First-principles data

At the a mean-field microkinetic model on rev-vdW-DF2 (worse than guessing on published processes) level, thermal ALD of Cu on Cu(111) from Cu(dmap)2, then (CH3)2NNH2 (doses: 10 Pa for 2 s then 100 Pa for 10 s, with 5 s purges, dmap: 1-dimethylamino-2-propoxide) (remark: this model missed its lab check; the precursor already loosens a ligand as it lands; the model has no sink for the precursor's carbon, so any that stays limits growth; unlimited, CVD-like growth from an endless supply of gas) shows a net growth per cycle (GPC) of Cu at 100 °C of 1000 atoms/nm², a net growth per cycle (GPC) of Cu at 200 °C of 14000 atoms/nm², a net growth per cycle (GPC) of Cu at 300 °C of 130000 atoms/nm² and a net growth per cycle (GPC) of Cu at 400 °C of 120000 atoms/nm².